Simulation summary

At the QSGW with the vertex level, wolframite-type indium niobate shows a band gap by QSGW with the vertex of 5.77 eV and a least direct gap by QSGW with the vertex of 5.91 eV.